Simulation summary

GGA-PBEsol gives the (010) Fe2Co surface [Fmmm] (7.9 Å film) a ⟨dNN⟩ of 2.389 Å, a film thickness t from the outermost nuclear positions of 5.981 Å and a closest atom–atom distance of 2.339 Å.
GGA-PBEsol predicts that the (11-20) surface of GeSi4C [P3m1] (5.4 Å film) has a ⟨dNN⟩ of 2.132 Å, a film thickness t from the outermost nuclear positions of 4.596 Å and a closest atom–atom distance of 1.586 Å.
r²SCAN gives the (0001) LiZn3 surface [P6_3/mmc] (8.6 Å film) a ⟨dNN⟩ of 2.687 Å, a film thickness t from the outermost nuclear positions of 7.100 Å and a closest atom–atom distance of 2.681 Å.
GGA-PBE predicts that the (100) ordered Zr0.6Ti0.4N surface [C2/m] (3.5 Å film) has a ⟨dNN⟩ of 2.050 Å, a film thickness t from the outermost nuclear positions of 2.912 Å and a closest atom–atom distance of 1.950 Å.